Simulation summary

crystal; space group; method; electronic DOS in a window of about ±0.2 eV centered on the Fermi energy [states/eV per atom]
W3Ge; Pm-3n; HSE; 0.361